Simulation summary

| Compound | System | Functional | Remark | O K-edge absorption onset at a cross section of 0.25 Mb [eV] | Intensity-weighted mean energy of the O K-edge absorption (528–548 eV) [eV] | O K-edge XANES peak energy (peak 1 of 2) [eV] | Absorption peak position E_peak at the O K edge (peak 2 of 2) [eV] |
|---|---|---|---|---|---|---|---|
| a-In–Ga–Zn–O with cation ratio In:Ga:Zn = 1:1:4 | O atom (neighbours Ga at 1.81 Å (which has 4 O), Zn at 1.92 Å (4 O), Zn at 1.95 Å (4 O)), no defects, quench #4, broadening = 1 eV, energy calibrated to expt. ZnO peak | r2SCAN with half a core hole | such values missed their lab check; a learned potential made the glass | 532.33 | 538.90 | 537.0 | 546.4 |